Computed values

RPBE predicts that cobalt incorporated on the molybdenum sublattice at the [1-10]-axis (112) symmetric tilt grain boundary of C11b-phase MoSi2 (1.22 at/nm² of solute) (remark: not checked against measurements) has a lowest segregation energy relative to the same kind of site in bulk MoSi2 (negative if bound) of -0.61 eV.